Simulation summary

PBEsol run on B2 RhSi finished: mass per unit volume = 8.50 g/cm^3, density of states at the Fermi energy = 1.02 per eV per atom [experimental value: density 8.4 g/cm³ (B2, X-ray density)]
r²SCAN run on TlPd2S3 in R-3m, No. 166 finished: mass per unit volume = 6.45 g/cm^3, energy above the lowest-energy combination of other phases = -12 meV atom⁻¹, crystal binding energy relative to isolated atoms = 3.64 eV/atom
r²SCAN run on Zr3Ir3BeP2 in P-62m, No. 189 finished: mass per unit volume = 11.26 g/cm^3, energy above the lowest-energy combination of other phases = -39 meV atom⁻¹, crystal binding energy relative to isolated atoms = 6.66 eV/atom, density of states at the Fermi energy = 0.35 per eV per atom
r²SCAN+rVV10 run on PbGe2Se2 in P-3m1, No. 164 finished: mass per unit volume = 6.09 g/cm^3, crystal binding energy relative to isolated atoms = 3.59 eV/atom, density of states at the Fermi energy = 0.045 per eV per atom